r²SCAN+rVV10 run on hydroxylated monoclinic (-111) HfO2 with surface densities of 2.3 × 10¹⁴ cm⁻² terminal OH, 2.3 × 10¹⁴ cm⁻² bridging OH and 2.3 × 10¹⁴ cm⁻² H2O, surface O atom (bonded to 3 Hf, and to Ru of the adsorbate; 1.4 Å below the adsorbate-free surface's top heavy atom) beside intact adsorbed RuO4, coverage 0.76 per nm² (remark: a bond of the surface opens) finished: min. O-Hf bond distance = 2.10 Å, longest O–Hf bond = 2.29 Å, substrate–adsorbate bond distance d(O–Ru) = 2.19 Å